splitting of chemisorbed Ru(CO) into a ruthenium adatom and adsorbed CO on Ru(10-11); rev-vdW-DF2 (remark: this method missed its lab check); forward activation barrier from the adsorbed reactant: 0.18 eV
tetragonal Ga3 Ta5 (I4/mcm, No. 140), r2SCAN structure; PBEsol + Boltzmann transport with a constant relaxation time (remark: the same calculation in r2SCAN missed its lab check on Hall coefficients for a constant mean free path; so anisotropic that a polycrystal's value can lie far from the mean); ordinary Hall coefficient R0 at 295 K in a weak field parallel to a (negative for electron-like carriers): 6.28 ×10⁻¹⁰ m³/C; ordinary part of the weak-field Hall coefficient at 295 K for H//c (RH < 0 if electron-like): 3.28 ×10⁻¹⁰ m³/C; ordinary ⟨RH⟩ (295 K, B → 0, orientation average): 5.28 ×10⁻¹⁰ m³/C
oxygen vacancy in amorphous In–Ga–Zn–O (In:Ga:Zn = 1:1:4), 156-atom sample no. 2; HSE06 (relaxed in HSE06) + transition-state theory with r2SCAN prefactors (remark: a learned potential made the glass; not checked against measurements; corrected for the glass's own relaxation); log10 of the defect diffusivity in cm²/s, charge +2, 100 °C: -19.8; log10 of the defect diffusivity in cm²/s, charge +2, 200 °C: -15.4; log10 of the defect diffusivity in cm²/s, charge +2, 300 °C: -12.6; log10 of the defect diffusivity in cm²/s, charge +2, 400 °C: -10.7
amorphous InGaZnO4 of low density (5.53 g/cm³), O atom (bonded to 1 In and 3 Zn; to 1 In, 1 Ga and 2 Zn without the defect; 3.99 Å from the defect) at interstitial H (charge -1; as a hydroxyl; nearest metals Ga at 2.4 Å, Zn at 2.5 Å, Ga at 2.7 Å, In at 2.9 Å and Zn at 3.0 Å); r2SCAN (remark: such values missed their lab check; a learned potential made the glass; metals trap two of the electrons, and in HSE06 such forms are almost never as stable as charge +1; includes a lasting rearrangement of the glass); ¹⁷O quadrupolar coupling constant C_Q: 3.72 MHz; ηQ: 0.45